We ran DFT (PBEsol) on AuAsTe4 (space group C2/m, monoclinic) (-1.5% uniaxial strain along [100]) (remark: without LO-TO splitting) and found that its highest zone-center phonon is 160 cm⁻¹.

When NaLaIn2Cl6 (space group R3) is calculated with DD-RSH-CAM, the theoretical smallest direct gap is 5.764 eV.